HSE06 on r2SCAN geometries gives an H atom (of a hydroxyl; nearest O at 0.984 and 1.80 Å; its O has Ga at 1.99 Å (which has 5 O), Ga at 2.04 Å (6 O)) at interstitial H (charge -1; as a hydroxyl; nearest metals Zn at 2.4 Å, Ga at 2.4 Å, Ga at 2.5 Å, Ga at 2.7 Å and In at 2.9 Å) in amorphous oxide with a metal composition of In:Ga:Zn = 3:2:1 (remark: such values missed their lab check, which had only other elements; a learned potential made the glass; metals trap two of the electrons, and in HSE06 such forms are almost never as stable as charge +1; includes a lasting rearrangement of the glass) a quadrupole coupling C_Q of ²H of 0.230 MHz and a field-gradient asymmetry η of 0.00. HSE06 on r2SCAN geometries gives an H atom (of a hydroxyl; nearest O at 1.000 and 1.65 Å; its O has Ga at 1.88 Å (which has 4 O), In at 2.21 Å (6 O)) at interstitial H (charge +1; as a hydroxyl; nearest metals Ga at 2.3 Å, In at 2.6 Å, Ga at 2.8 Å, Ga at 2.8 Å and Ga at 2.9 Å) in amorphous In-Ga-Zn oxide (In:Ga:Zn = 1:2:1) (remark: such values missed their lab check, which had only other elements; a learned potential made the glass) a quadrupole coupling C_Q of ²H of 0.196 MHz and a field-gradient asymmetry η of 0.09. r2SCAN predicts that an H atom (neighbours In at 1.87 Å (which has 5 O), In at 1.92 Å (4 O); nearest O at 2.59 and 2.59 Å) at interstitial H (charge -1; as H on metal; nearest metals In at 1.9 Å, In at 1.9 Å, In at 2.5 Å, In at 3.1 Å and In at 3.4 Å) in amorphous In-Zn oxide (In:Zn = 2:1) (remark: such values missed their lab check, which had only other elements; a learned potential made the glass; the structure isn't a minimum in HSE06; usually not the lowest form at this charge; includes a lasting rearrangement of the glass) has a quadrupole coupling C_Q of ²H of -0.037 MHz and a field-gradient asymmetry η of 0.79. LAK on r2SCAN geometries gives an H atom (neighbours Ga at 1.80 Å (which has 4 O), In at 2.09 Å (5 O), In at 2.38 Å (5 O); nearest O at 2.51 and 2.54 Å) at interstitial H (charge -1; as H on metal; nearest metals Ga at 1.8 Å, In at 2.1 Å, In at 2.4 Å, In at 3.3 Å and Ga at 3.5 Å) in non-crystalline In-Ga oxide of metal composition In:Ga = 1:2 (remark: such values missed their lab check, which had only other elements; a learned potential made the glass; usually not the lowest form at this charge; includes a lasting rearrangement of the glass) a quadrupole coupling C_Q of ²H of 0.045 MHz and a field-gradient asymmetry η of 0.37.